Calculated properties

We ran r2SCAN meta-GGA on monoclinic RuAgCu₂ (No. 10) and found that its minimum distance from Cu to its nearest neighbors is 2.545 Å and its maximum first-shell bond length around copper is 2.775 Å.

We ran HSE06 hybrid DFT on monoclinic Ba₂La₂Cu₂Se₃S₃ (No. 6) and found that its minimum distance from Cu to its nearest neighbors is 2.340 Å and its maximum first-shell bond length around copper is 2.871 Å.

When In2Cu2Hf2Se5S (Pm) is calculated with r2SCAN meta-GGA, the minimum distance from Cu to its nearest neighbors is 2.290 Å and the maximum first-shell bond length around copper is 2.670 Å.

When NiCu9 (Cm) is calculated with r2SCAN meta-GGA, the minimum distance from Cu to its nearest neighbors is 2.493 Å and the maximum first-shell bond length around copper is 2.557 Å.

When monoclinic In₂Cu₃SnSb₃ (No. 8) (uniaxial strain ∥ [010]: -3%) is calculated with r2SCAN meta-GGA (remark: doubtful: the reference from which the result counts may be unsound), the minimum distance from Cu to its nearest neighbors is 2.712 Å and the average transverse strain is 1.531 %.

When monoclinic Sr₂Cu₂ZrSe₅ (No. 12) is calculated with r2SCAN meta-GGA, the minimum distance from Cu to its nearest neighbors is 2.406 Å and the maximum first-shell bond length around copper is 2.454 Å.

When monoclinic HfScCu₂Si₂ (No. 11) is calculated with r2SCAN meta-GGA, the minimum distance from Cu to its nearest neighbors is 2.362 Å and the maximum first-shell bond length around copper is 3.046 Å.

We ran HSE06 hybrid DFT on monoclinic CuAuBi₂Te₆ (No. 8) and found that its minimum distance from Cu to its nearest neighbors is 2.610 Å and its maximum first-shell bond length around copper is 2.626 Å.

We ran DFT (PBEsol) on monoclinic Co₃Pt₃Cu (No. 8) and found that its minimum distance from Cu to its nearest neighbors is 2.524 Å and its maximum first-shell bond length around copper is 2.722 Å.

When monoclinic Ni₂Ag₂Cu₃Al₃ (No. 8) is calculated with r2SCAN meta-GGA, the minimum distance from Cu to its nearest neighbors is 2.341 Å and the maximum first-shell bond length around copper is 2.949 Å.

We ran r2SCAN meta-GGA on tetragonal Cu₄AgAl₅ (No. 123) (uniaxial ε_[110] = +2.4%, ε⊥ = 0) (remark: doubtful: the k-mesh, or the interpolation on it, may be too coarse) and found that its minimum distance from Cu to its nearest neighbors is 2.556 Å and its maximum first-shell bond length around copper is 2.856 Å.

We ran DFT (PBEsol) on BaEu2Cu6Al3 (C2/m) and found that its minimum distance from Cu to its nearest neighbors is 2.463 Å and its maximum first-shell bond length around copper is 2.627 Å.